Calculated properties

Within HSE06 ΔSCF on r2SCAN+rVV10 geometries, a C atom (in a molecule with no bond to the surface; bonded to 3 H and C; one of 2 alike) of intact adsorbed HNEt2 on amorphous SiO2 surface at a coverage of 4.1 OH per nm² (surface coverage 0.69 nm⁻²) (remark: not checked against measurements; one small patch, and a learned potential made the glass; the surface is metastable, as it has a lower form; at best metastable, as a reacted form is lower) is found to have a core-level C 1s binding-energy shift (relative to C bonded to 3 H and C in gaseous HNEt2) of -0.46 eV.

Within DFT-HSE06, an N atom (bonded to 2 Si at 1.68 to 1.72 Å and 1 Al at 1.86 Å; bonded to the added Al; 2.9 Å into the amorphous Si3N4 from the interface) at a Si dangling bond (backed by three N) with Al in place of the Si (charge -1; spin moment 1 μB; 2.1 Å into the amorphous Si3N4 from the interface) in a stack of SiO2/Si3N4 interface (remark: one small model of the interface) is found to have a ground-state intrinsic atomic orbital (IAO) charge on the nitrogen atom of -1.15 e.

Within DFT-r2SCAN, VSi2 (P6222) (C40 structure, in shear on (11-21) along [-12-1-3], other stresses relaxed) is found to have a small-strain shear modulus of 159 GPa.

Within ωB97M-V/SMD//B3LYP-D4, the aqueous cleavage of the Si-N bond of Si(OPO(OH)2)(OH)2-NHSiH3 (a cluster model of nitride in phosphoric acid) by water (helped by NH3) (3 additional explicit H₂O, etchant at 1 mol L⁻¹, alternative pathway (associative) rather than the lowest found) (remark: this method missed its lab check; ωB97M-V's Si-N barriers are far below those from measured etch rates) is found to have a Gibbs energy of activation at 25 °C taken as the largest increase from the reactants or any preceding minimum of 58.8 kJ mol⁻¹.

Within LAK with a full core hole on r2SCAN geometries, an O atom (neighbours In at 2.13 Å (which has 5 O), In at 2.13 Å (5 O), In at 2.26 Å (6 O), In at 2.27 Å (6 O)) in amorphous In2O3 (defect-free, melt-quenched sample 5, broadened by 1 eV, energy scale aligned to the experimental peak of ZnO) (remark: such values missed their lab check; a learned potential made the glass) is found to have an O K-edge XANES onset energy at σ = 0.25 Mb of 531.78 eV, an O K-edge XAS centroid (528–548 eV) of 538.29 eV, an O K-edge XANES peak energy (peak 1 of 3) of 533.4 eV, an O K-edge photoabsorption peak location (no. 2 of 3) of 535.5 eV and a hν at O K-edge XAS peak 3 of 3 of 537.3 eV.

Within r2SCAN+rVV10, a single Zr adatom on bare tetragonal W2N(001), of the β-Mo2N type (remark: this method missed its lab check on metal adatoms; the slab's magnetism may be an artefact; the surface is metastable, as it has a lower form) is found to have an adatom adsorption energy, E_ads = E(slab+atom) − E(slab) − E(atom) of -6.043 eV.

Within r2SCAN on r2SCAN+rVV10 geometries, reacted C2H4 (turned into C3H7 (with CH3 from the slab, on Si)) on Si(111), with one CH3 on each top Si atom (coverage 0.87 per nm²) (remark: other products may be lower) is found to have a vacuum-level shift upon adsorption (vs. the adsorbate-free surface) of -0.03 eV.

Within PBEsol ΔSCF on r2SCAN+rVV10 geometries, a C atom (bonded to 2 H, N and C) of intact adsorbed BuNH2 on OH-terminated m-ZrO2(-111) (4.5 bridging OH nm⁻²) (surface coverage 0.75 nm⁻²) (remark: not checked against measurements; a bond of the surface opens) is found to have a core-level C 1s binding-energy shift (relative to C bonded to 2 H, N and C in gaseous BuNH2) of -0.79 eV.